{"formula": "amorphous In-Ga oxide (In:Ga = 2:1)", "case": "In atom (bonded to 6 O; 3.38 Å from the defect) (the lower in shift of 2 such) at an O vacancy (charge 0; the missing O was bonded to 2 In and 1 Ga; nearest metals In at 1.7 Å, Ga at 1.9 Å, In at 2.4 Å, In at 3.4 Å and In at 3.4 Å)", "xc": "DFT (r2SCAN)", "remark": "not checked against measurements; a learned potential made the glass; it may ionize in a larger cell; with the core hole its sign may differ", "initial-state ΔBE(In 1s) vs. the In mean in the defect-free film [eV]": -0.40, "In 1s binding energy shift in the initial-state approximation, relative to the same atom without the defect [eV]": -0.17}
{"formula": "amorphous mixed oxide of indium, gallium and zinc in the atomic proportions 2:1:2", "case": "In atom (bonded to 5 O; 2.83 Å from the defect) at interstitial H (charge +1; as a hydroxyl; nearest metals Zn at 2.5 Å, Zn at 2.6 Å, In at 2.8 Å, In at 2.8 Å and In at 3.2 Å)", "xc": "DFT (r2SCAN)", "remark": "not checked against measurements; a learned potential made the glass; includes a lasting rearrangement of the glass; without the cell's charged background, about 0.2 eV higher per unit of positive charge; with the core hole its sign may differ", "initial-state ΔBE(In 1s) vs. the In mean in the defect-free film [eV]": 0.07, "In 1s binding energy shift in the initial-state approximation, relative to the same atom without the defect [eV]": 0.41}
{"formula": "a-InGaO (In:Ga = 3:1)", "case": "In atom (bonded to 6 O; 3.02 Å from the defect) at interstitial H (charge -1; as H on metal; nearest metals Ga at 1.6 Å, Ga at 2.9 Å, In at 2.9 Å, In at 3.0 Å and Ga at 3.2 Å)", "xc": "DFT (r2SCAN)", "remark": "not checked against measurements; a learned potential made the glass; usually not the lowest form at this charge; without the cell's charged background, about 0.2 eV higher per unit of positive charge; with the core hole its sign may differ", "initial-state ΔBE(In 1s) vs. the In mean in the defect-free film [eV]": -0.16, "In 1s binding energy shift in the initial-state approximation, relative to the same atom without the defect [eV]": 0.00}
{"formula": "a-InZnO (In:Zn = 1:1)", "case": "In atom (bonded to 5 O; 2.76 Å from the defect) at an O vacancy holding two H (charge +2; as one H on metal and a hydroxyl; the missing O was bonded to 3 In and 1 Zn; nearest metals Zn at 1.8 Å, In at 2.2 Å, In at 2.3 Å, In at 2.8 Å and In at 3.0 Å)", "xc": "DFT (r2SCAN)", "remark": "not checked against measurements; a learned potential made the glass; without the cell's charged background, about 0.2 eV higher per unit of positive charge; with the core hole its sign may differ", "initial-state ΔBE(In 1s) vs. the In mean in the defect-free film [eV]": 0.36, "In 1s binding energy shift in the initial-state approximation, relative to the same atom without the defect [eV]": -0.08}